compound  case  functional  remark  relative energy E_rel (zero at the mean of the two neighboring charge states, positive for a never-stable form) [eV]
amorphous InGaZnO₄ generated with a cooling rate of 270 K/ps  O vacancy (charge +1; the missing O was bonded to 2 In and 1 Ga; nearest metals Ga at 1.3 Å, In at 2.3 Å, In at 3.0 Å, Zn at 3.1 Å and Zn at 3.6 Å)  hybrid DFT (HSE06)  not checked against measurements; a learned potential made the glass; it may ionize in a larger cell  1.22
amorphous In-Ga-Zn oxide (In:Ga:Zn = 1:3:6)  O vacancy holding one H (charge 0; as H on metal; the missing O was bonded to 1 Ga and 3 Zn; nearest metals Zn at 1.5 Å, Ga at 2.1 Å, Zn at 2.6 Å, Zn at 3.1 Å and Ga at 3.2 Å)  hybrid DFT (HSE06)  not checked against measurements; a learned potential made the glass  2.14
amorphous In-Ga oxide (In:Ga = 1:1)  O vacancy (charge +1; the missing O was bonded to 2 In and 1 Ga; nearest metals In at 2.0 Å, In at 3.0 Å, Ga at 3.1 Å, Ga at 3.2 Å and Ga at 3.3 Å)  hybrid DFT (HSE06)  not checked against measurements; a learned potential made the glass  0.35
amorphous Ga-Zn oxide (Ga:Zn = 1:1)  O vacancy holding one H (charge 0; as H on metal; the missing O was bonded to 2 Ga and 1 Zn; nearest metals Zn at 1.8 Å, Ga at 1.9 Å, Ga at 2.1 Å, Zn at 3.4 Å and Ga at 3.5 Å)  hybrid DFT (HSE06)  not checked against measurements; a learned potential made the glass  0.43
amorphous ternary oxide containing indium and gallium in a mole ratio of 1 to 5  O vacancy (charge +1; the missing O was bonded to 3 Ga; nearest metals Ga at 1.7 Å, Ga at 1.9 Å, Ga at 2.2 Å, Ga at 3.4 Å and Ga at 3.5 Å)  hybrid DFT (HSE06)  not checked against measurements; a learned potential made the glass  1.13
amorphous oxide with a metal composition of In:Ga:Zn = 1:3:2  O vacancy (charge +1; the missing O was bonded to 2 Ga and 1 Zn; nearest metals Ga at 1.7 Å, Ga at 1.7 Å, Zn at 2.6 Å, Ga at 3.3 Å and Zn at 3.5 Å)  hybrid DFT (HSE06)  not checked against measurements; a learned potential made the glass  0.94
amorphous ternary oxide containing gallium and zinc in a mole ratio of 5 to 1  O vacancy holding one H (charge 0; as H on metal; the missing O was bonded to 3 Ga; nearest metals Ga at 1.5 Å, Ga at 1.8 Å, Ga at 2.1 Å, Ga at 3.2 Å and Ga at 3.7 Å)  hybrid DFT (HSE06)  not checked against measurements; a learned potential made the glass  1.35
amorphous oxide with a metal composition of In:Ga:Zn = 1:1:4  O vacancy (charge +1; the missing O was bonded to 1 In and 3 Zn; nearest metals Zn at 1.7 Å, Zn at 1.9 Å, In at 2.1 Å, Zn at 2.5 Å and Ga at 3.6 Å)  hybrid DFT (HSE06)  not checked against measurements; a learned potential made the glass; it may ionize in a larger cell  0.13
amorphous oxide with a metal composition of In:Ga:Zn = 1:2:1  O vacancy (charge +1; the missing O was bonded to 2 Ga and 1 Zn; nearest metals Zn at 1.8 Å, Ga at 1.8 Å, Ga at 2.9 Å, Ga at 3.2 Å and Ga at 3.2 Å)  hybrid DFT (HSE06)  not checked against measurements; a learned potential made the glass  0.82
amorphous oxide with a metal composition of In:Ga:Zn = 1:4:1  O vacancy (charge +1; the missing O was bonded to 1 In, 2 Ga and 1 Zn; nearest metals Ga at 1.8 Å, In at 2.3 Å, Zn at 2.7 Å, Ga at 2.8 Å and Zn at 3.2 Å)  hybrid DFT (HSE06)  not checked against measurements; a learned potential made the glass  0.53
amorphous ternary oxide containing indium and zinc in a mole ratio of 1 to 5  O vacancy (charge +1; the missing O was bonded to 2 In and 2 Zn; nearest metals In at 2.0 Å, Zn at 2.1 Å, In at 2.5 Å, Zn at 2.6 Å and Zn at 3.4 Å)  hybrid DFT (HSE06)  not checked against measurements; a learned potential made the glass; it may ionize in a larger cell  0.46
amorphous ternary oxide containing gallium and zinc in a mole ratio of 2 to 1  O vacancy (charge +1; the missing O was bonded to 2 Ga and 1 Zn; nearest metals Zn at 1.6 Å, Ga at 1.7 Å, Ga at 2.7 Å, Ga at 3.2 Å and Ga at 3.5 Å)  hybrid DFT (HSE06)  not checked against measurements; a learned potential made the glass  1.73
amorphous oxide with a metal composition of In:Ga:Zn = 1:1:2  O vacancy (charge +1; the missing O was bonded to 1 In, 1 Ga and 2 Zn; nearest metals In at 1.6 Å, Zn at 2.3 Å, Zn at 2.5 Å, Ga at 2.7 Å and Zn at 3.5 Å)  hybrid DFT (HSE06)  not checked against measurements; a learned potential made the glass  1.14